First-principles data

crystal  system  method  remark  specific resistance added to the clean boundary's [fΩ m²]  specific resistance [fΩ m²]  mean electron reflection probability [%]  Landauer conductance per area [×10¹⁵ S/m²]
B-decorated (10-12)[1-210] symmetric tilt grain boundary in hcp Ru  interstitial, 2.92 solute atoms/nm²  r2SCAN + Landauer transport  this method missed its lab check on pure metals' clean boundaries; may not be converged  0.002  0.546  48.7  0.8916